Simulation summary

removal of one neutral CO fragment from the free W(C6H6)(CO)3⁻ ion to leave W(C6H6)(CO)2⁻ by ωB97M-V//ωB97X-D3(BJ) (remark: not checked against measurements) → dissociation energy at 0 K 1.41 eV
loss of F⁺ from gas-phase RuF2Cl⁺ leaving neutral RuFCl by ωB97M-V//ωB97X-D3(BJ) (remark: not checked against measurements; a ground state's spin is unsure) → dissociation energy at 0 K 10.33 eV
the gas-phase dissociation V(NMe2)⁻ → V + NMe2⁻ by ωB97M-V//ωB97X-D3(BJ) (remark: not checked against measurements; a ground state's spin is unsure) → dissociation energy at 0 K 2.97 eV
the gas-phase dissociation RhOCl2⁻ → RhOCl + Cl⁻ by ωB97M-V//ωB97X-D3(BJ) (remark: not checked against measurements) → dissociation energy at 0 K 2.68 eV